Calculated properties

HSE06 on r2SCAN geometries gives an In atom (bonded to 5 O; 3.64 Å from the defect) at an O vacancy (charge 0; the missing O was bonded to 1 In, 1 Ga and 1 Zn; nearest metals Ga at 1.6 Å, In at 1.8 Å, Zn at 1.9 Å, Zn at 3.1 Å and Zn at 3.1 Å) in a-InGaZnO4 at a low density of 5.53 g/cm³ (remark: such values missed their lab check, which had only other elements; a learned potential made the glass; includes a lasting rearrangement of the glass) a ¹¹⁵In quadrupolar coupling constant C_Q of 196 MHz.
LAK on r2SCAN geometries predicts that an In atom (bonded to 5 O; 3.59 Å from the defect) at an O vacancy holding one H (charge -1; as H on metal; the missing O was bonded to 3 In and 1 Zn; nearest metals In at 1.9 Å, Zn at 2.3 Å, In at 2.3 Å, In at 2.5 Å and In at 3.7 Å) in amorphous In-Ga-Zn-O (In:Ga:Zn = 5:1:3) (remark: such values missed their lab check, which had only other elements; a learned potential made the glass; it may ionize in a larger cell; metals trap two of the electrons, and in HSE06 such forms are almost never as stable as charge +1) has a ¹¹⁵In quadrupolar coupling constant C_Q of -253 MHz.
LAK on r2SCAN geometries predicts that an In atom (bonded to 6 O; 3.91 Å from the defect) at interstitial H (charge +1; as a hydroxyl; nearest metals In at 2.6 Å, In at 2.8 Å, In at 2.9 Å, In at 3.2 Å and In at 3.3 Å) in In2O3 with an amorphous structure (remark: such values missed their lab check, which had only other elements; a learned potential made the glass) has a ¹¹⁵In quadrupolar coupling constant C_Q of -73 MHz.
LAK on r2SCAN geometries gives an In atom (bonded to 6 O; 3.86 Å from the defect) at an O vacancy (charge 0; the missing O was bonded to 1 In and 2 Ga; nearest metals In at 1.5 Å, Ga at 1.7 Å, Ga at 2.8 Å, Zn at 3.2 Å and Zn at 3.3 Å) in amorphous In-Ga-Zn oxide (In:Ga:Zn = 2:1:1) (remark: such values missed their lab check, which had only other elements; a learned potential made the glass) a ¹¹⁵In quadrupolar coupling constant C_Q of 158 MHz.